1. AgInZrS4 (Imma), mobile electrons: r2SCAN + SOC (remark: The undoped crystal's own electrons and holes change the coefficient by 10 μV/K or more up to 10¹⁸ per cm³ at 900 K, and the second set's often at heavier doping and lower temperature too. Those values hang on the gap, and on giving electrons and holes the same relaxation time. r2SCAN usually makes a gap too narrow. HSE06 gives these bands a gap of 1.45 eV) thermoelectric power at 300 K and a carrier density of 1e+18 cm⁻³ -383 μV K⁻¹, thermoelectric power at 300 K and a carrier density of 1e+19 cm⁻³ -196 μV K⁻¹, thermoelectric power at 300 K and a carrier density of 1e+20 cm⁻³ -66 μV K⁻¹, thermoelectric power at 300 K and a carrier density of 1e+21 cm⁻³ -52 μV K⁻¹
2. Cs2B12H12 (caesium dodecaborate) (Fm-3), mobile electrons: HSE06 + SOC thermoelectric power at 300 K and a carrier density of 1e+18 cm⁻³ -422 μV K⁻¹, thermoelectric power at 300 K and a carrier density of 1e+19 cm⁻³ -230 μV K⁻¹, thermoelectric power at 300 K and a carrier density of 1e+20 cm⁻³ -78 μV K⁻¹